[HSE06 on r2SCAN+rVV10 geometries] H⁺ bonded to N at the 180° (21-30) domain wall in wurtzite AlN, array of kinks spaced 2.5 cells apart on an IDB*, wall moves as the kinks move, defect of charge +1, wall area 123 Å²/defect (remark: not checked against measurements; uncorrected for its images' field, which can attract the wall): binding energy to the wall (positive if they attract) = 0.541 eV, size of its energy difference between the two domains = 0.000 eV
[PBEsol on r2SCAN+rVV10 geometries] Mg-doped 180° (010) domain wall (Mg on the Hf site) in the polar orthorhombic Pca2_1 phase of HfO2, same tetragonal distortion in both domains, no polar-layer offset, q = -2, defect at nonpolar parent coordinates (0, 0, 0), 53 Å² of DW per defect (remark: not checked against measurements; uncorrected for its images' field, which can attract the wall): binding energy to the wall (positive if they attract) = 0.051 eV, size of its energy difference between the two domains = 0.002 eV
[r2SCAN+rVV10] Y-doped tetragonal PbTiO3 (Y on the Ti site at a head-to-tail 90° (101) domain wall), charge: -1, defect position (nonpolar parent cell): (0.5, 0.5, 0.5), domain-wall area per defect: 89 Å² (remark: not checked against measurements; the periodic cell distorts the wall's potential step; uncorrected for its images' field, which can attract the wall): binding energy to the wall (positive if they attract) = 0.128 eV, size of its energy difference between the two domains = 0.000 eV
[r2SCAN on r2SCAN+rVV10 geometries] Ta-doped 180° (100) domain wall (Ta on the Hf site) in the polar orthorhombic Pca2_1 phase of HfO2, DW with inverted tetragonal pattern and registered polar layers, defect charge +1, at (0, 0, 0) in non-polar parent-cell coordinates, wall area per defect 51 Å² (remark: not checked against measurements; uncorrected for its images' field, which can attract the wall): binding energy to the wall (positive if they attract) = 0.076 eV, size of its energy difference between the two domains = 0.002 eV
[HSE06 on r2SCAN+rVV10 geometries] N-doped tetragonal PbTiO3 (N on the O site at a head-to-tail 90° (101) domain wall), charge: -1, defect position (nonpolar parent cell): (0, 0.5, 0.5), domain-wall area per defect: 89 Å² (remark: not checked against measurements; the periodic cell distorts the wall's potential step; uncorrected for its images' field, which can attract the wall): binding energy to the wall (positive if they attract) = 0.120 eV, size of its energy difference between the two domains = 0.036 eV
[r2SCAN+rVV10] Fe_Zn at the 180° (21-30) domain wall in wurtzite ZnO, array of kinks spaced 2.5 cells apart on an IDB*, wall moves as the kinks move, defect of charge +1, wall area 89 Å²/defect (remark: not checked against measurements; uncorrected for its images' field, which can attract the wall): binding energy to the wall (positive if they attract) = 0.078 eV, size of its energy difference between the two domains = 0.000 eV
[r2SCAN+rVV10] Pb substituting for Ba at the 180° domain wall on (100) in tetragonal BaTiO3, biaxially clamped to SrTiO3 along a and b, defect charge state 0, located at (0, 0, 0) of the paraelectric parent cell, periodic wall area 65 Å² per defect (remark: not checked against measurements; the defect partly reverses its neighbours): binding energy to the wall (positive if they attract) = 0.000 eV, size of its energy difference between the two domains = 0.000 eV
[HSE06 on r2SCAN+rVV10 geometries] polar orthorhombic Pca2₁ HfO2 with an O vacancy at the 180° domain wall on (100), tetragonal mode preserved across the wall, polar layers in registry, charge state +1, defect at (0.25, 0.75, 0.25) in the nonpolar parent cell, 3-fold coordinated O site, one defect per 51 Å² of wall (remark: not checked against measurements; the wall slides freely from some places; the fixed cell favours places midway through a step; uncorrected for its images' field, which can attract the wall): binding energy to the wall (positive if they attract) = 0.202 eV